First-principles data

| Formula | Symmetry | Theory | Lowest q = 0 optical phonon frequency ν_opt (minus sign if imaginary) [1/cm] |
|---|---|---|---|
| Au₂B₂La | I4/mmm, no. 139 | GGA-PBEsol | 44.41 |